Computed values

We ran r2SCAN meta-GGA on Hf₅GaLa₂SrSe₃S₁₀ (C2/m) and found that its percentage area of the main crystallographic form in the equilibrium habit is 80 %, its elongation of the equilibrium morphology is 1.24 and its formation energy of a 5 nm nanoparticle is -1.809 eV/atom.

We ran r²SCAN+rVV10 on Sc₂SiAs (Cmcm) and found that its E_form is -1.2 eV/atom.

We ran GGA-PBEsol on BaThB₂O₆ (R3̄) and found that its E_form is -3.1 eV/atom.

We ran r2SCAN meta-GGA on RbNb5O13 (Pbcm) and found that its mean atomic volume is 14 Å^3/atom.

When Cs3Ga2AlTe6 (C2/c) is calculated with r²SCAN+rVV10, the shear modulus of elasticity is 6 GPa and the Young's modulus (Y) is 17 GPa.

We ran r2SCAN meta-GGA on RuAlO₃ (011̄2) (R32) and found that its surface energy σ is 1.9 J m⁻².

We ran r2SCAN meta-GGA on WLa₂N₃ (Immm) and found that its net magnetization is 0.0 Bohr magnetons per atom.

When Ta₄Ir₄Sr₇KO₂₄ (P1) is calculated with r2SCAN meta-GGA, the E_form is -2.6 eV/atom.

We ran GGA-PBEsol on K₂Cs (Fd3̄m) and found that its density ρ is 1.39 g/cm^3, its formation energy with respect to competing phases is -4 meV per atom and its DOS at the Fermi level is 0.81 per eV per atom.

When Al₂Ir₃Ru₂ZrHf₂LiSi (0 1 0) (Imm2) is calculated with r2SCAN meta-GGA (remark: may be polar), the surface energy σ is 2.0 J m⁻².

When Sr₃Li₄Si₂N₆ (C2/m) is calculated with r²SCAN+U ΔSCF, scaled to measurement, the est. first 4f-to-5d transition energy of Ce(III) in absorption is 2.27 eV.

When Fe₂Zn₄O₇ (C2/m) is calculated with r²SCAN+U, the bulk elastic modulus is 39 GPa.

We ran r²SCAN+rVV10 on Mo₆MgSrS₈ (P1) and found that its bulk elastic modulus is 73 GPa.

When Ag3Hg2In (P-3m1) is calculated with r2SCAN meta-GGA, the density ρ is 11.55 g/cm^3, the formation energy with respect to competing phases is 54 meV per atom, the cohesive energy of the solid is 1.97 eV/atom and the DOS at the Fermi level is 0.26 per eV per atom.

When Cu₄Ba₃P₂ (P3̄m1) is calculated with vdW-DF-cx, the net magnetization is 0.0 Bohr magnetons per atom.

When TaZnLiO₄ (Imma) is calculated with r2SCAN meta-GGA, the bulk elastic modulus is 135 GPa.

We ran r²SCAN+D4 on the (401) surface of NbTeBr (C2/m) and found that its surface energy σ is 0.2 J m⁻².

When ReW₄B₂P (2 1 1) (I4/mcm) is calculated with r2SCAN meta-GGA, the surface energy σ is 2.4 J m⁻².

When Si₄O₇Te (P3̄) is calculated with r2SCAN meta-GGA, the E_form is -2.6 eV/atom.

When BaSr3Te2Se2 (R3m) is calculated with r2SCAN meta-GGA, the E_form is -2.2 eV/atom.

When ZrHfSi₂Se₂ (P4mm) is calculated with r2SCAN meta-GGA, the mean atomic volume is 19 Å^3/atom.

We ran r2SCAN meta-GGA on AuTaTiB (0 1 0) (Cmcm) and found that its r2SCAN E_ads(H₂O, molecular) is -0.28 eV.

We ran HSE06 hybrid DFT on GaZn₂MgLiO₅ (C2) and found that its calculated smallest direct gap is 3.87 eV.

When V5W4S (Cmcm) is calculated with GGA-PBEsol, the mean atomic volume is 14 Å^3/atom.

We ran r2SCAN meta-GGA on IrPt₇O₁₅F (101̄0) (P3₁) (remark: may be polar) and found that its surface energy σ is 1.6 J m⁻².

When Hg₂Ta₃C₂ (R3̄m) is calculated with r2SCAN meta-GGA, the E_form is -0.3 eV/atom.

When Be₂Sr₃Ba₃O₈ (P6̄) is calculated with r2SCAN meta-GGA, the density ρ is 5.09 g/cm^3, the formation energy with respect to competing phases is 96 meV per atom and the cohesive energy of the solid is 5.43 eV/atom.

When V₁₂Ag₁₁O₃₆ (Cm) is calculated with r2SCAN meta-GGA, the highest magnetic moment on any atom is 0.14 μB, the magnetisation μ0M is 0.02 T, the abs(P(EF)) is 75 % and the energy of the lowest non-ferromagnetic order relative to the ferromagnetic state is 7 meV per magnetic atom.

We ran r2SCAN meta-GGA on U₂CaSrO₈ (R3̄m) and found that its shear modulus of elasticity is 61 GPa and its Young's modulus (Y) is 160 GPa.

When Fe2P-type NiCoP (112̄1) is calculated with r2SCAN meta-GGA (remark: on the CoP side of (11−21), O next to Ni, H to Co and Ni), the r2SCAN E_act for surface dissociation of H₂O (gas-phase initial state) is 0.02 eV, the energy barrier for H₂O dissociation from the molecularly adsorbed state (r²SCAN) is 0.82 eV and the r2SCAN TS energy for H₂O dissociation relative to the gas-phase molecule and clean surface is 0.02 eV.

When Ni₆GeSe₂ (101̄0) (P6̄2m) is calculated with r2SCAN meta-GGA, the r2SCAN E_ads(H₂, molecular) is -0.23 eV.

We ran r2SCAN meta-GGA on the (101) surface of TlPr23As8O48 (P1) and found that its surface energy σ is 0.8 J m⁻².